Calculated properties

r²SCAN with HSE06 band edges predicts that La-site Zr in monoclinic Ca₄LaO(BO₃)₃ [Cm] (in the growth that favours it most) (remark: further charges may be stable) has a formation energy for E_F in the middle of the band gap of 0.05 eV.